- a-InGaZnO4 at a low density of 5.24 g/cm³, Ga atom (bonded to 5 O; 3.83 Å from the defect) at an O vacancy (charge +2; the missing O was bonded to 1 Ga and 2 Zn; nearest metals Zn at 1.9 Å, Zn at 2.0 Å, Ga at 2.2 Å, Zn at 3.3 Å and Ga at 3.5 Å): r²SCAN (remark: not checked against measurements; a learned potential made the glass; without the cell's charged background, about 0.2 eV higher per unit of positive charge; with the core hole its sign may differ) initial-state chemical shift of the Ga 1s binding energy from its mean in the defect-free film 0.10 eV, Ga 1s BE shift (initial state only, same atom, defective minus pristine) 0.12 eV